{"formula": "AgGaTeSe", "sg": "I212121", "xc": "r²SCAN and r²SCAN+rVV10", "largest Pockels coefficient [pm/V]": 5.58, "largest n3r [pm/V]": 146, "largest n3r over the permittivity along the field [pm/V]": 12.8}
{"formula": "NiO₆Pr₂Zr", "sg": "P2₁/c", "xc": "r²SCAN+U and HSE06", "electronic permittivity": 4.42, "ionic permittivity": 16.0, "refractive index": 2.10, "birefringence": 0.043, "reflectance below the gap": 0.126, "electronic polarisability [Å³ per formula unit]": 16.5}